First-principles data

Q: What does GAM give for Br substituting for Te (7-fold site) in CuAu2Te4 in C2/m (1 in 16) (remark: doubtful: it includes the strain energy of another functional's geometry)?
A: The substitution energy is -0.75 eV.

Q: What does PET-MAD-S 1.6 (machine-learned potential) give for iridium substituting for tantalum (Ir_Ta) in theta-tantalum nitride (1 of 18 replaced)?
A: The substitution energy is 4.43 eV.